## GaAl3O6 (R3), neutral Ga vacancy, 40-atom cell, from the pure elements
SevenNet-0 (machine-learned potential) results
formation energy: 8.11 eV

## fcc aluminium, neutral carbon interstitial, 36 atoms per supercell, pure elements as reference
LDA results
remark: doubtful: it includes the strain energy of another functional's geometry
formation energy: 1.35 eV

## trirutile magnesium antimonate, neutral missing oxygen atom (site 2 of 2), 36 atoms per supercell, pure elements as reference
revTPSS results
remark: doubtful: it includes the strain energy of another functional's geometry
formation energy: 3.79 eV

## MgLa6Al (P4/mmm), neutral missing aluminum atom, 32 atoms per supercell, pure elements as reference
PBEsol results
formation energy: 2.40 eV

## ordered AlAs0.75P0.25 (P-43m), neutral missing phosphorus atom, 32 atoms per supercell, pure elements as reference
TPSS results
remark: doubtful: it includes the strain energy of another functional's geometry
formation energy: 4.60 eV

## GeSi5 (Imm2), neutral silicon-on-germanium antisite, Si-rich limit, 30-atom supercell
SevenNet-0 (machine-learned potential) results
formation energy: 0.01 eV

## fluorite-type LuH2 (Fm-3m), neutral Lu interstitial, 24-atom cell, Lu-rich
LDA results
remark: doubtful: it includes the strain energy of another functional's geometry
formation energy: 5.39 eV

## ordered Si0.5Ge0.5 (Imm2), neutral missing silicon atom (site 4 of 5), Ge-rich limit, 50-atom supercell
PET-OMat-S (machine-learned potential) results
formation energy: 3.12 eV

## brucite-type H2CdO2, neutral missing cadmium atom, (0001) biaxial strain ε = -1.6% (indexed on the ordered crystal's axes), 45 atoms per cell, elemental reference states
PBE+D3 results
remark: doubtful: it includes the strain energy of another functional's geometry
formation energy: 4.59 eV

## Li3Ag3Sn2 (Pmm2), neutral missing tin atom (site 1 of 2), (001) biaxial strain ε = -1% (indexed on the ordered crystal's axes), 32 atoms per cell, elemental reference states
LDA results
remark: doubtful: it includes the strain energy of another functional's geometry
formation energy: 1.85 eV

## ordered In0.25Al0.75As (Amm2), neutral missing indium atom, 32 atoms per supercell, pure elements as reference
MACE-MPA-0 (machine-learned potential) results
formation energy: 2.45 eV

## SnGe3Si2N8 (Pm), neutral missing nitrogen atom (site 8 of 8), 28 atoms per supercell, pure elements as reference
PBE+D3(BJ) results
remark: doubtful: it includes the strain energy of another functional's geometry
formation energy: 2.49 eV